Simulation summary

Ga8Te3Se3S2 (Cm), neutral S vacancy (site 1 of 2), 32-atom cell, from the pure elements | HSE06+D3(BJ) (remark: doubtful: it includes the strain energy of another functional's geometry) | defect formation enthalpy ΔHf 3.6 eV
InGa3Al2N6 (C222), neutral interstitial H atom, 24-atom cell, from the pure elements | r2SCAN+D3(BJ)-ATM | defect formation enthalpy ΔHf 3.1 eV
Fe6CoGe (R-3m), neutral vacant Co site, 32-atom cell, from the pure elements | DFT (PBEsol) | defect formation enthalpy ΔHf 2.4 eV
K2NiPbN6O12 (Fm-3), neutral vacant N site, 44-atom cell, from the pure elements | vdW-DF-cx (remark: doubtful: it includes the strain energy of another functional's geometry) | defect formation enthalpy ΔHf 1.5 eV
In3GaAl3N7 (Cm), neutral N interstitial, 42-atom cell, from the pure elements | PBEsol+D3 (remark: doubtful: it includes the strain energy of another functional's geometry) | defect formation enthalpy ΔHf 3.5 eV
LuSb2O4Cl (P4/mmm), neutral Sb on the Lu site, 32-atom cell, from the pure elements | DFT-LDA (remark: doubtful: it includes the strain energy of another functional's geometry) | defect formation enthalpy ΔHf 6.9 eV
MgAl2Se4 (I-4), neutral Al on the Mg site, 56-atom cell, from the pure elements | DFT (PBEsol) (remark: doubtful) | defect formation enthalpy ΔHf 2.2 eV
VWN2 (P3m1), neutral vacant W site (site 1 of 3), 48-atom cell, from the pure elements | DFT (PBEsol) | defect formation enthalpy ΔHf 1.2 eV
MoRh2Co (I4/mmm), neutral vacant Mo site, 32-atom cell, from the pure elements | DFT (PBEsol) | defect formation enthalpy ΔHf 3.2 eV
ScHf3Al8 (P3m1), neutral interstitial N atom, 36-atom cell, from the pure elements | DFT (PBEsol) | defect formation enthalpy ΔHf -0.9 eV
Zr8Ga4CN3 (P-3m1), neutral vacant N site (site 1 of 2), 48-atom cell, from the pure elements | PET-OMAD-S (machine-learned potential) | defect formation enthalpy ΔHf 4.6 eV
Ca3SnF2 (Cmcm), neutral vacant F site, 24-atom cell, from the pure elements | DFT (PBEsol) | defect formation enthalpy ΔHf 6.3 eV
SrAuAl4Ge2 (R-3m), neutral Au-on-Ge antisite, 32-atom cell, from the pure elements | BLYP (remark: doubtful: it includes the strain energy of another functional's geometry) | defect formation enthalpy ΔHf 0.0 eV
Cu3Zn (C2/m), neutral vacant Cu site (site 1 of 3), 32-atom cell, Zn-rich | DFT (r2SCAN) | defect formation enthalpy ΔHf 0.9 eV
WMoS2Te2 (Pm), neutral S on the Te site (site 4 of 4), 24-atom cell, from the pure elements | hybrid DFT (HSE06) (remark: doubtful: it includes the strain energy of another functional's geometry) | defect formation enthalpy ΔHf -1.2 eV
MgGeP2 (P-4m2), neutral P vacancy, 32-atom cell, from the pure elements | MS0 | defect formation enthalpy ΔHf 2.1 eV
Sc4Pd2NiZn (R-3m), neutral vacant Pd site, 32-atom cell, from the pure elements | DFT (PBEsol) | defect formation enthalpy ΔHf 2.3 eV
SrZn3Ga2 (P6/mmm), neutral interstitial O atom, 36-atom cell, from the pure elements | DFT (r2SCAN) | defect formation enthalpy ΔHf -3.0 eV
NaGaGeO4 (I-4), neutral O interstitial, 35-atom cell, from the pure elements | r2SCAN+D3(BJ) | defect formation enthalpy ΔHf 1.6 eV
Mg2AgGeTe4 (I-42m), neutral vacant Ag site, 32-atom cell, from the pure elements | DFT (r2SCAN) | defect formation enthalpy ΔHf 0.0 eV
ZnCrAlS4 (Imma), neutral S vacancy (next to 1 Al, 2 Cr and 1 Zn), 28-atom cell, from the pure elements | vdW-DF-cx (remark: doubtful: it includes the strain energy of another functional's geometry) | defect formation enthalpy ΔHf 4.0 eV
Ba2LaNbO6 (R-3), neutral Ba vacancy, 30-atom cell, from the pure elements | DFT (r2SCAN) | defect formation enthalpy ΔHf 8.3 eV
Ga5NAs4 (Imm2), neutral As-on-Ga antisite (next to 4 As), 30-atom cell, from the pure elements | DFT (PBEsol) | defect formation enthalpy ΔHf 1.9 eV
ZrPdIn5 (P4/mmm), neutral vacant Pd site, 28-atom cell, from the pure elements | PET-OMAD-S (machine-learned potential) | defect formation enthalpy ΔHf 1.3 eV